Computed values

1. beta-MnB, -0.75% axial strain in the [010] direction: DFT (r2SCAN) DOS within ~0.2 eV of EF 0.222 states/eV per atom, spin polarization ratio near the Fermi energy 1.24 %, highest spin moment of any atom 2.179 μ_B